Calculated properties

Crystal	Symmetry	Case	Functional	Remark	ΔHf [eV/atom]
Hg3Zn2CdS3Se3	P31m	-	PBEsol	-	-0.4
Cd5PbTe6	C2/m	-	PW91	doubtful: it includes the strain energy of another functional's geometry	-0.3
Zn2InAlO5	P63/mmc	-	r2SCAN+rVV10	-	-2.2
Ge4HfSnO8	P2/m	-	PBEsol	-	-1.8
Pb4ZrO6	R-3c	-	PBEsol	-	-1.6
Sc3In2Al3N8	Cm	Cm order with 50% unlike pairs	PET-OMAD-S+D3(BJ) (machine-learned potential)	-	-1.3
GaB5N5P	P3m1	-	MACE-MPA-0 (machine-learned potential)	doubtful: it includes the strain energy of another functional's geometry	-0.4
Ti7SiC8	P3m1	-	optB88-vdW	-	0.2
Sc3LaN	Pm-3m	-	LDA	-	-0.7
Ga3Zn	Pm-3m	-	r²SCAN	doubtful: it includes the strain energy of another functional's geometry	0.1
Ni2CuSn	R3m	-	PBE	doubtful: it includes the strain energy of another functional's geometry	0.0
ordered NiPtGe0.5Si1.5	Pm	-	r²SCAN	doubtful: it includes the strain energy of another functional's geometry	-0.5